Calculated properties

According to PBEsol+DMFT, P substituting for Se (next to 3 Cu and 1 Mn) in Cu6MnWSe8 (space group P-4m2) (1 in 16) has a largest persistent d-electron local moment in the paramagnet of 3.634 μB and an instantaneous d-shell moment (maximum over sites) of 3.846 μB. At the OFR2 level, tetragonal Rh4Ir5 (space group I4/mmm, tetragonal) shows a near-Fermi-level density of states (DOS, window half-width ≈ 0.2 eV) of 1.013 states/eV per atom. According to sX-LDA, a 2D form of trigonal Al2Si2P3Br3 (space group P31m, trigonal) (layer count 2) (remark: doubtful) has an ionization energy of 6.6 eV. At the r2SCAN level, trigonal TlNO2 (space group P3121, trigonal) shows an average volume per atom of 16 A^3/atom.